Computed values

| Compound | Space group | System | Functional | Remark | Result |
|---|---|---|---|---|---|
| amorphous oxide of In and Zn in the atomic ratio 1:3 | - | O atom (bonded to 1 In and 3 Zn at 1.94 to 2.16 Å), quenched structure 6, no defects | LAK on r2SCAN geometries | such values missed their lab check; a learned potential made the glass | electric quadrupole coupling constant C_Q of the O-17 nucleus -1.53 MHz |
| wurtzite aluminium nitride | - | Ga-for-Al substitution adjacent to a missing N atom, charge +2, spin 1/2, about Cs symmetry, nucleus: N with 3 Al at 1.88 to 1.91 Å and 1 Ga at 1.90 Å, 1.9 Å from the atom with the most spin | PBEsol on HSE06 geometries | - | ¹⁴N isotropic hyperfine coupling constant 4.71 MHz; ¹⁴N anisotropic hyperfine constant b (A∥ = a + 2b) 2.51 MHz; quadrupolar coupling constant CQ for nitrogen-14 1.49 MHz; spin density integrated over the atom's Voronoi cell 0.048 electrons |
| a-SiO2-coated MoS2 monolayer | - | Si atom (bonded to 3 O at 1.61 to 1.65 Å and 1 Si at 2.43 Å; 1.4 Å from the defect's centre; 7.1 Å into the amorphous SiO2 from the other interface) at an O vacancy (charge 0; 7.6 Å into the amorphous SiO2 from the interface) in a stack | r2SCAN ΔSCF on HSE06+D3(BJ) geometries | atoms' shifts narrowly missed their lab check; one small model of the interface; the frozen core made Si's shifts 12% too large in test molecules | EB(Si 2p, with defect) − EB(Si 2p, same atom without defect) -0.74 eV |
| gas-phase silylation MnCp2 + SiH4 → Mn(SiH3)Cp + CpH | - | - | ωB97X-D3(BJ) | a ground state's spin is unsure | activation entropy at 298 K and 1 bar (from separated reactants, sextet path) -124.0 J/(mol K); zero-point contribution to the activation enthalpy (from separated reactants, sextet path) -4.1 kJ/mol |
| H2* + Cl* → HCl* + H* on Al3Sc(111) (Al/Sc termination, precovered with 8.6 Cl per nm²) | - | 1.16 nm² surface supercell | RPBE//rev-vdW-DF2 | it binds differently on the clean surface | TS energy shift, covered minus clean surface, gas-referenced 1.10 eV |
| hexagonal lanthanum(III) oxide | P-3m1, #164 | Pt interstitial, lowest-energy structure on the migration pathway | r2SCAN | a rival form or path lies close; not checked against measurements | lowest principal elastic dipole moment at charge 0 (positive sign: defect expands the lattice) 12.3 eV; P2 (q = 0), elastic dipole tensor eigenvalue with P1 ≤ P2 ≤ P3 (positive for expansion) 15.8 eV; highest principal component of the elastic dipole tensor, P_max (charge state 0, positive for expansion of the host) 29.2 eV |
| F interstitial near the amorphous HfO2/amorphous InGaZn4O7 interface | - | 4.6 Å into the amorphous HfO2 from interface 1, bonded to 2 Hf at charge +1, bonded to 3 Hf at charge -1, Fermi level at the VBM of amorphous InGaZn4O7, against F2 molecules | HISS | one site in one model; includes a wider rearrangement of the stack; not checked against measurements | E^f (q = 0) -1.50 eV |
| gaseous AsH2(OMe) | - | name: methoxyarsine | G0W0@ωB97X-D3(BJ)//ωB97X-D3(BJ) | - | binding energy of occupied level 7, counted from the highest, with levels of like energy grouped 15.9 eV |
| F adsorbed on clean Ag(111), coverage 13.9 nm⁻² | - | surface unit cell of 0.86 nm² | r2SCAN+rVV10 | a rebuilt layer, which a real surface needn't reach; from a provisional projection | back-bond strength as mean ICOHP before modification, Ag–Ag bonds that stay intact at surface Ag bonding to 1 added F -0.61 eV; final-state average ICOHP of the unbroken back bonds to Ag of surface Ag atoms having 1 added F neighbors -0.56 eV |
| V(001)/P4mm-PbZr0.5Ti0.5O3(001)/V(001) junction in short circuit | - | 17 cation planes thick, ending in (Zr,Ti)O2, ordered alloy, bcc V strained to fit the film, abrupt single-domain model | RPBE on r2SCAN+rVV10 geometries | not checked against measurements; the electrode is strained by up to 5.3%; carriers spilled into the film in r2SCAN+rVV10, so barriers and fields reflect a pinned band edge, not the interface | electric field across the film thickness (negative when opposing the polarisation) -0.7 MV/cm |
| amorphous 5:1:3 indium-gallium-zinc oxide | - | O atom (of those within 4 Å) whose 1s level changes most at an O vacancy holding one H (charge -1; with two electrons trapped on metals) | r2SCAN | such values missed their lab check; a learned potential made the glass; most sites may ionize in a larger cell; most sites are probably less stable than at charge +1 | absolute value of C_Q(¹⁷O), averaged over 18 sites 3.60 MHz; min abs(C_Q) of ¹⁷O over 18 sites 1.87 MHz; largest absolute ¹⁷O quadrupole coupling constant C_Q among 18 sites 6.35 MHz; 1σ scatter of absolute ¹⁷O C_Q values over 18 sites 1.24 MHz; unsigned ¹⁷O QCC (C_Q), avg. of the 4 O(2 In, 2 Zn) sites 3.01 MHz; size of the quadrupole coupling C_Q of ¹⁷O, mean over the 3 sites where it's bonded to 1 In, 1 Ga and 1 Zn 5.00 MHz |
| the gas-phase dissociation BF3(PMe3) → BF2(PMe3) + F | - | - | CCSD(T)//ωB97X-D3(BJ) | not checked against measurements | D_0 6.98 eV |